Simulation summary

In2Ga6Se7S (P3m1)
functional: rVV10
formation energy: -0.54 eV/atom

Au3Mn2 (I4/mmm)
functional: SevenNet-0 (machine-learned potential)
remark: not the ground state
formation energy: -0.08 eV/atom

SnHfGe2O7 (C2)
functional: DFT-LDA
remark: doubtful: it includes the strain energy of another functional's geometry
formation energy: -2.33 eV/atom

Sr2NiCu (R3m)
functional: DFT-LDA
formation energy: -0.07 eV/atom